Calculated properties

pristine W(110), reaction [C2H5O]* + HfCp2Me2 → Me* + [C2H5O]Hf(C5H5)2Me (HfCp2Me2 = bis(cyclopentadienyl)dimethylhafnium) at a full inhibitor layer of ethanol (bound by EtOH → C2H5O* + ½ H2; 6.7 per nm²), cell footprint 1.48 nm², gas pressure set to 10 Pa | transition-state theory on r2SCAN+rVV10 (remark: not checked against measurements; a higher saddle may lie on the way; an inhibitor lifts off the surface, over an unknown barrier; from a constrained structure, not a true saddle; includes a rearrangement of the surface; the top may be a constrained point on the way into the layer; with estimated vibrations) | activation energy for reaction out of the adsorbed state from the Arrhenius equation at 250 °C: 2.53 eV | base-10 logarithm of the Arrhenius A factor for reaction from the adsorbed precursor state in s⁻¹ at 250 °C: 10.0 | log10 of the surface reaction rate constant relative to the adsorbed state, k in s⁻¹, T = 250 °C: -14.3 | log10 of the reverse rate constant in s⁻¹ at 250 °C: -8.6 | log10 of the reaction probability at 250 °C: -27.3
Al3Sc (Pm-3m), free-standing 1.89 nm thick (111) film, 8 atomic layers, with 3.5 O atoms/nm² adsorbed in an ordered layer on the top face | r2SCAN (remark: this method missed its lab check on elements' work functions) | (Φ_top + Φ_bottom)/2: 4.32 eV
Al-terminated D022 Al3Ti(001) with a flat, clean surface, primitive 2D unit cell of the surface | r2SCAN (remark: not checked against measurements) | electron band-switching probability on reflection: 0.11
self-trapped holes (a peroxide at charge +2) in amorphous In-Zn oxide (In:Zn = 2:1), mean over sites at the top of the valence band, Fermi level at the conduction band minimum, against the perfect film | HSE06 (relaxed in HSE06) (remark: a learned potential made the glass; not checked against measurements, and a related check on crystals missed) | E_form, charge state +2: 2.24 eV | E_form, charge state +1: 1.61 eV
amorphous InGaZnO4 of low density (5.53 g/cm³), Zn atom (bonded to 4 O at 1.92 to 2.03 Å) (the lower in coupling of 2 such), defect-free, quenched sample 2 | r2SCAN (remark: such values missed their lab check; a learned potential made the glass) | ⁶⁷Zn quadrupole coupling constant (C_Q): -16.2 MHz | quadrupole asymmetry parameter η: 0.17
AlCpCl2 adsorbed on Al/Rh-terminated RhAl(110) | rev-vdW-DF2 | ΔE_ZPE,ads: -0.03 eV | sum of net atomic Bader charges over the adsorbate: -0.30 e | ΔΦ (after minus before adsorption) at one adsorbate per 1.01 nm²: -0.06 eV | highest adsorbate normal-mode frequency (harmonic approximation): 3094 cm^-1
one B atom on free-standing monolayer h-BN with a divacancy | HSE06-D3(BJ) on r2SCAN+rVV10 geometries (remark: barely checked against measurements) | energy required to remove the atom from its most stable site to the free-atom state: 10.53 eV | energy relative to an adatom on the pristine sheet (at its deepest site): -9.93 eV
neutral Zn atom interacting with a neutral Bi atom in vacuum, lowest state found, classical two-body scattering using the repulsive portion of V(R), COM collision energy | scalar-relativistic r2SCAN (remark: not checked against measurements) | σMT(E = 100 eV): 4.82 Å² | σMT(E = 300 eV): 3.14 Å² | σMT(E = 1000 eV): 1.78 Å² | σMT(E = 3000 eV): 0.984 Å²